Calculated properties

Au1 N4 Pd1 Re2 in Pmm2 was studied in r2SCAN meta-GGA, where its surface energy of the most stable facet and termination in the N-rich limit equals 1.46 J/m² and its Φ (lowest-energy face, lowest-energy termination, N-rich limit) equals 7.44 eV.

Within r2SCAN meta-GGA, Al2Mo3N6 in P63/mcm (rich: N) is found to have a surface energy of the most stable facet and termination in the N-rich limit of 2.52 J/m².

Hf6CN2 in P-31m was studied in r2SCAN meta-GGA, where its surface energy of the most stable facet and termination in the N-rich limit equals 2.18 J/m² and its Φ (lowest-energy face, lowest-energy termination, N-rich limit) equals 4.68 eV.

Zr4AsN3 in P63/mmc (rich: N) was studied in r2SCAN meta-GGA, where its surface energy of the most stable facet and termination in the N-rich limit equals 1.30 J/m².

Cu1 N16 Sc7 Zr8 in P-3m1 was studied in r2SCAN meta-GGA, where its surface energy of the most stable facet and termination in the N-rich limit equals 1.34 J/m² and its Φ (lowest-energy face, lowest-energy termination, N-rich limit) equals 3.65 eV.

Within r2SCAN meta-GGA, Au2 N11 Ta12 in P63/mmc (rich: N) is found to have a surface energy of the most stable facet and termination in the N-rich limit of 0.67 J/m² and a Φ (lowest-energy face, lowest-energy termination, N-rich limit) of 4.95 eV.

Within r2SCAN meta-GGA, La1 N8 Zr5 in P21/m (rich: N) is found to have a surface energy of the most stable facet and termination in the N-rich limit of 0.95 J/m².

Au2 N3 Ta4 in P63/mmc (rich: N) was studied in r2SCAN meta-GGA, where its surface energy of the most stable facet and termination in the N-rich limit equals 0.73 J/m² and its Φ (lowest-energy face, lowest-energy termination, N-rich limit) equals 4.68 eV.